{"formula": "bare W(110)", "case": "surface W atom (bonded to H and 10 W; level with the adsorbate-free surface's top heavy atom; one of 2 alike) beside the adsorbed product of the step B2H6 → H* + B2H5* (B2H6 dissociates at its B-H bond), coverage 0.88 per nm²", "xc": "r2SCAN+rVV10", "remark": "the product may have lower forms", "bond length W-H [Å]": 1.92, "shortest bond length W-W [Å]": 2.68, "longest bond length W-W [Å]": 3.16}